First-principles data

Formula	Case	Theory	Remark	Segregation energy, E(La at site) − E(La at slab centre) [eV per La]
freestanding (001)-oriented monoclinic HfO2 (P21/c) thin film with a thickness of 6 cation layers	2×1 cell, bare, doped with 2 La for Hf and 1 O vacancy per 53 Å² cell, dopants in the second cation layer	LDA on r²SCAN+rVV10 geometries	the same calculation in r2SCAN+rVV10 missed its lab check; the doped film is only metastable with the dopants in the middle	-0.470
freestanding (001)-oriented Hf0.5Zr0.5O2 thin film 6 cation layers thick, cut from the ferroelectric orthorhombic Pca2_1 phase	polar axis c, Hf and Zr in alternate planes, 1×2 cell, with 2 × (OH⁻ added on the positive face and H⁺ added on the negative face), doped with 2 La for Hf and 1 O vacancy per 53 Å² cell, dopants in the outermost cation layer at the polarization's positive face	one-shot HSE06 on r²SCAN+rVV10 orbitals and geometries	the same calculation in r2SCAN+rVV10 missed its lab check; includes a lasting rearrangement of the host; the doped film is only metastable with the dopants in the middle	-1.016